DFT results

Formula, Case, Functional, Remark, Result
V_O + N near the interface of amorphous Al2O3 on beta-Ga2O3(-201), 0.7 Å into the amorphous Al2O3 from interface 2, HSE06, one site in one model; a metastable level; this method missed its lab check, (+2/+1) CTL referenced to the VBM of β-Ga2O3 1.61 eV
oxygen vacancy near the a-SiO2/β-Ga2O3(-201) interface, "1.0 Å into the β-Ga2O3 from interface 1, at a site bonded to 3 Ga + 1 Si", HSE06, one site in one model; not converged with the cell's size; this method missed its lab check, "(+2/0) CTL referenced to the VBM of β-Ga2O3 3.67 eV; transition level below conduction band of β-Ga2O3 (+2/0) 0.52 eV; (+2/0) charge transition level above the VBM of amorphous SiO2 4.53 eV; EC − Et (+2/0, a-SiO2) 2.95 eV"